First-principles data

1. H interstitial in low-density amorphous InGaZnO4 (4.75 g/cm³), 168-atom sample no. 2: r2SCAN + transition-state theory (remark: a learned potential made the glass; the activation energy is too high, to judge by measurements) log D (base 10, D in cm²/s) for the +1 charge state at 100 °C -21.4
2. Mo3Al (Pm-3n), K on Al's site: r2SCAN (remark: not checked against measurements) heat of solution of potassium (references: bulk K and bulk Al) 8.68 eV